Task: estimate the optB86b-vdW on r2SCAN geometries result for Co migration by the vacancy mechanism in ScAl (Pm-3m) (on Sc's site, paired with a vacancy of Sc, rich limits set by the pure elements or spontaneous vacancies, ignoring other compounds) (remark: the same calculation in r2SCAN missed its lab check; the whole cell distorts, so it may depend on the cell's size; may not be converged with the cell's size; diffusion in real samples may be far faster).
Answer: activation energy of diffusion with equilibrium vacancies (Sc-rich) 2.40 eV and activation energy of diffusion with equilibrium vacancies (Al-rich) 1.45 eV

Task: estimate the r2SCAN meta-GGA result for Zr migration by the vacancy mechanism in WSi2 (I4/mmm) (on W's site, paired with a vacancy of W, rich limits set by the pure elements or spontaneous vacancies, ignoring other compounds) (remark: this method missed its lab check; may not be converged with the cell's size; an upper bound; diffusion in real samples may be far faster).
Answer: activation energy of diffusion with equilibrium vacancies (W-rich) 10.18 eV and activation energy of diffusion with equilibrium vacancies (Si-rich) 9.25 eV

Q: What does optB86b-vdW on r2SCAN geometries give for K migration by the vacancy mechanism in NbSi2 (P6222) (on Si's site, paired with a vacancy of Si, rich limits set by the pure elements or spontaneous vacancies, ignoring other compounds) (remark: the same calculation in r2SCAN missed its lab check; diffusion in real samples may be far faster)?
A: The activation energy of diffusion with equilibrium vacancies (Nb-rich) is 1.92 eV and the activation energy of diffusion with equilibrium vacancies (Si-rich) is 2.72 eV.

Q: What does optB86b-vdW on r2SCAN geometries give for vacancy-mediated migration of Si in OsAl (Pm-3m) (initial Si substitution on the Os sublattice with an Os vacancy, most stable pair places Si on an Al site, chemical-potential bounds set by the pure elements or zero vacancy formation energy, no other compounds considered) (remark: the same calculation in r2SCAN missed its lab check; an upper bound; diffusion in real samples may be far faster)?
A: The activation energy of diffusion with equilibrium vacancies (Os-rich) is 2.93 eV and the activation energy of diffusion with equilibrium vacancies (Al-rich) is 2.19 eV.

Q: What does PBEsol on r2SCAN geometries give for vacancy-mediated migration of Os in titanium disilicide (Cmcm) (replacing titanium, paired with a titanium vacancy, axes a < c < b, rich limits from the pure elements or spontaneous vacancy formation, competing compounds not considered) (remark: the same calculation in r2SCAN missed its lab check; an upper bound; diffusion in real samples may be far faster)?
A: The activation energy of diffusion with equilibrium vacancies (Ti-rich) is 7.21 eV and the activation energy of diffusion with equilibrium vacancies (Si-rich) is 5.20 eV.

Task: estimate the RPBE on r2SCAN geometries result for vacancy-mediated migration of Sb in ruthenium metal (P63/mmc) (replacing ruthenium, with a ruthenium-site vacancy as its partner) (remark: the same calculation in r2SCAN missed its lab check on differences between solutes).
Answer: activation energy of diffusion with equilibrium vacancies 4.32 eV and activation energy of diffusion at a fixed vacancy concentration 1.67 eV

Task: estimate the PBEsol on r2SCAN geometries result for vacancy-mediated migration of Ga in zirconium disilicide (Cmcm) (on Si's site, paired with a Si vacancy, axes c < a < b, rich limits from the pure elements or spontaneous vacancy formation, competing phases ignored) (remark: the same calculation in r2SCAN missed its lab check; diffusion in real samples may be far faster).
Answer: activation energy of diffusion with equilibrium vacancies (Zr-rich) 1.29 eV and activation energy of diffusion with equilibrium vacancies (Si-rich) 2.43 eV

Task: estimate the optB86b-vdW on r2SCAN geometries result for Mn migration by the vacancy mechanism in ZrC (Fm-3m) (on C's site, paired with a vacancy of C, rich limits set by the pure elements or spontaneous vacancies, ignoring other compounds) (remark: the same calculation in r2SCAN missed its lab check; a lower path may be missing; diffusion in real samples may be far faster).
Answer: activation energy of diffusion with equilibrium vacancies (Zr-rich) 1.75 eV and activation energy of diffusion with equilibrium vacancies (C-rich) 2.94 eV

Q: What does r2SCAN meta-GGA give for Ir migration by the vacancy mechanism in Ti5Si3 (P63/mcm) (on Ti's site, paired with a vacancy of Ti, rich limits set by the pure elements or spontaneous vacancies, ignoring other compounds) (remark: this method missed its lab check; diffusion in real samples may be far faster)?
A: The activation energy of diffusion with equilibrium vacancies (Ti-rich) is 5.57 eV and the activation energy of diffusion with equilibrium vacancies (Si-rich) is 4.27 eV.

Q: What does optB86b-vdW on r2SCAN geometries give for Li migration by the vacancy mechanism in Os (P63/mmc) (on Os's site, paired with a vacancy of Os) (remark: the same calculation in r2SCAN missed its lab check on differences between solutes)?
A: The activation energy of diffusion with equilibrium vacancies is 5.76 eV and the activation energy of diffusion at a fixed vacancy concentration is 2.46 eV.

Task: estimate the r2SCAN meta-GGA result for vacancy-mediated migration of Bi in rhenium (P63/mmc) (replacing rhenium, with a rhenium-site vacancy as its partner) (remark: this method missed its lab check on differences between solutes).
Answer: activation energy of diffusion with equilibrium vacancies 4.48 eV and activation energy of diffusion at a fixed vacancy concentration 1.23 eV

Task: estimate the RPBE on r2SCAN geometries result for vacancy-mediated migration of Cu in niobium trialuminide (I4/mmm) (at an Al lattice site with a paired Al vacancy, rich limits bounded by the pure elements or by spontaneously forming vacancies, no competing compounds included) (remark: the same calculation in r2SCAN missed its lab check; diffusion in real samples may be far faster).
Answer: activation energy of diffusion with equilibrium vacancies (Nb-rich) 3.04 eV and activation energy of diffusion with equilibrium vacancies (Al-rich) 3.60 eV

Task: estimate the r2SCAN meta-GGA result for Sc migration by the vacancy mechanism in VN (P-6m2) (on V's site, paired with a vacancy of V, rich limits set by the pure elements or spontaneous vacancies, ignoring other compounds) (remark: this method missed its lab check; a structure wasn't relaxed in its final electronic state; diffusion in real samples may be far faster).
Answer: activation energy of diffusion with equilibrium vacancies (V-rich) 6.42 eV and activation energy of diffusion with equilibrium vacancies (N-rich) 3.71 eV

Task: estimate the r2SCAN meta-GGA result for Mg migration by the vacancy mechanism in RhAl (Pm-3m) (on Rh's site, paired with a vacancy of Rh, rich limits set by the pure elements or spontaneous vacancies, ignoring other compounds) (remark: this method missed its lab check; an upper bound; diffusion in real samples may be far faster).
Answer: activation energy of diffusion with equilibrium vacancies (Rh-rich) 5.33 eV and activation energy of diffusion with equilibrium vacancies (Al-rich) 3.55 eV

Task: estimate the RPBE on r2SCAN geometries result for Ti migration by the vacancy mechanism in MoC (P-6m2) (on Mo's site, paired with a vacancy of Mo, rich limits set by the pure elements or spontaneous vacancies, ignoring other compounds) (remark: the same calculation in r2SCAN missed its lab check; diffusion in real samples may be far faster).
Answer: activation energy of diffusion with equilibrium vacancies (Mo-rich) 8.23 eV and activation energy of diffusion with equilibrium vacancies (C-rich) 7.86 eV

Q: What does RPBE on r2SCAN geometries give for Pd migration by the vacancy mechanism in W (Pm-3n) (on W's site, paired with a vacancy of W) (remark: the same calculation in r2SCAN missed its lab check on differences between solutes)?
A: The activation energy of diffusion with equilibrium vacancies is 6.23 eV and the activation energy of diffusion at a fixed vacancy concentration is 2.77 eV.

Q: What does PBEsol on r2SCAN geometries give for vacancy-mediated migration of Rh in cobalt disilicide (Fm-3m) (at a Co lattice site with a paired Co vacancy, rich limits bounded by the pure elements or by spontaneously forming vacancies, no competing compounds included) (remark: the same calculation in r2SCAN missed its lab check; an upper bound; diffusion in real samples may be far faster)?
A: The activation energy of diffusion with equilibrium vacancies (Co-rich) is 4.70 eV and the activation energy of diffusion with equilibrium vacancies (Si-rich) is 2.96 eV.